DFT results

Calculations on Mg diffusion along the Σ17 (410)[001] symmetric tilt grain boundary in fcc Cu with RPBE (remark: the same calculation in r2SCAN missed its lab check; may depend on the cell's width) yield an activation energy for migration of the Mg interstitial or interstitialcy along [001] of 0.95 eV and an activation energy for migration of the Mg interstitial or interstitialcy along [1-40] of 1.79 eV.

Calculations on magnesium migration along a Σ5 [001](310) symmetric tilt grain boundary of bcc-Mo with r2SCAN (remark: this method missed its lab check; may depend on the cell's width) yield an activation energy for migration of the Mg interstitial or interstitialcy along [001] of 1.00 eV and an activation energy for migration of the Mg interstitial or interstitialcy along [1-30] of 1.00 eV.